Sc3N2 (P-3m1) by PBEsol => lowest Γ-point phonon frequency excluding acoustic modes (imaginary reported as negative) 153.4 1/cm
Sc2Br4ICl (Cm) by MACE-MPA-0+D3(BJ) (machine-learned potential) => atomic volume 31.0 Å³ per atom
Hg2MgS3 (Cc) by r²SCAN => calculated bandgap energy 1.03 eV
Fe3W (Pm-3m) by MACE-MPA-0 (machine-learned potential) (remark: without LO-TO splitting) => maximum zone-center phonon frequency (no LO-TO splitting) 191 1/cm
MgSn3Se4 (Cmmm) by HSE06 => atomic volume 25.7 Å³ per atom
MgSrSe2 (R-3m), biaxial ε∥ = +0.5%, (0001) plane by LDA => calculated bandgap energy 2.07 eV
Cu2BaSrAs2 (P-3m1) by PBEsol => density of states within about 0.2 eV of the Fermi energy 0.160 states/eV per atom
TlSeS (P21/c) by PBEsol => calculated lowest direct band-gap energy E_dir 1.091 eV
ThCa2Te2S2 (Cmmm) by HLE17 (remark: doubtful) => mh* (harmonic average over directions) 0.637 m_e
Al2Se2Te (I41md) by r²SCAN => static dielectric constant 7.5
TiTaZrAl5 (P4/mmm) by PET-OMat-S (machine-learned potential) => compression modulus 113 GPa
HgZnCaF6 (Imm2) by SevenNet-l3i5 (machine-learned potential) => atomic volume 13.3 Å³ per atom
Tl2H2IBr3 (Fmm2) by rVV10 => excess enthalpy over a mechanical mixture of I4/mcm TlHBr2 and I4/mcm TlHI2 4.946 meV per atom
M'-type yttrium tantalate, biaxial ε∥ = -1.5%, (010) plane by r²SCAN (remark: without LO-TO splitting) => maximum zone-center phonon frequency (no LO-TO splitting) 830 1/cm [experiment: unstrained YTaO4 (M' (modified monoclinic), P2/c): highest zone-centre phonon 818 cm⁻¹ (powder, Raman-active modes only, Raman spectroscopy)]
ZnMg4S3Se2 (R3m) by r²SCAN => theoretical density 2.957 g/cm³, average nearest-neighbor distance ⟨dNN⟩ 2.442 Å, a-axis length 4.044 Å, unit cell dimension c 49.58 Å, ⟨dNN⟩ (Mg site, 4-fold coordination) 2.487 Å
In2Y2Se5S (Cm) by optB88-vdW => atomic volume 28.7 Å³ per atom
silver tetracyanoborate (AgBC4N4) (P-43m), uniaxially strained by -1% along [001] by r²SCAN => elastic strain energy 0.028 meV per atom, uniaxial stress σ (positive in tension) -0.047 GPa
HfTa2SiC4 (P3m1) by MACE-MPA-0 (machine-learned potential) => compression modulus 165 GPa
MnPdLaGe2 (I-4m2), biaxial ε∥ = +2%, (110) plane by SevenNet-0 (machine-learned potential) => lowest Γ-point phonon frequency excluding acoustic modes (imaginary reported as negative) 59.02 1/cm
AgInBr4 (I-4), at 3 GPa by r²SCAN => atomic volume 29.0 Å³ per atom
TaBa2O4 (I4/mmm), P = 6 GPa by BLYP => density of states within about 0.2 eV of the Fermi energy 0.365 states/eV per atom
PbSnGe2 (Pmc21), biaxial ε∥ = +0.8%, (001) plane by PET-OMAD-S (machine-learned potential) => lowest Γ-point phonon frequency excluding acoustic modes (imaginary reported as negative) 21.76 1/cm
Ga3NiPt2Y3 (P-62m) by PBEsol => shear modulus (VRH average) 43.06 GPa, VRH Young's modulus 114.8 GPa, C11 160.6 GPa, C12 80.60 GPa, C13 100.6 GPa, C33 150.2 GPa
PtPdBa2H8 (C2/m) by LDA (remark: doubtful: it includes the strain energy of another functional's geometry) => enthalpy of formation -0.59 eV/atom
Mo6Ta2TiZr (Amm2), biaxial ε∥ = -1%, (001) plane by OFR2 => calculated bandgap energy 0.00 eV
Ti2HfScO4 (P2/m) by MS0 => enthalpy of formation -2.48 eV/atom
Zr2Hf (P6/mmm) by vdW-DF3-opt2 => density of states within about 0.2 eV of the Fermi energy 0.787 states/eV per atom, average electron speed at the Fermi level 3.675 10⁵ m/s
YLi2O6I (R-3), P = 8 GPa by mBJ => calculated lowest direct band-gap energy E_dir 5.056 eV
GaPt2Mg2 (C2/m) by r²SCAN => a-axis length 8.730 Å, length of lattice vector b 5.517 Å, unit cell dimension c 4.060 Å, theoretical density 9.751 g/cm³, average nearest-neighbor distance ⟨dNN⟩ 2.602 Å, average distance between Pt and its 10 nearest neighbours 2.742 Å
In2MnSc3 (P4/mmm) by r²SCAN (remark: doubtful) => C44 62.72 GPa, Voigt-Reuss-Hill Poisson ratio ν_VRH 0.345, polycrystalline longitudinal elastic wave velocity vl 4.319 km s⁻¹, transverse wave speed cT in a polycrystalline solid 2.103 km s⁻¹, elastic Debye temperature θD 253.7 K
Rh2Ta (Cmcm), biaxial ε∥ = -1.2%, (010) plane by LDA => atomic volume 14.3 Å³ per atom
ScTiZr6Cu4 (I4mm), -1.2% biaxial strain in the (001) plane by LDA => density of states within about 0.4 eV of the Fermi energy 0.754 states/eV per atom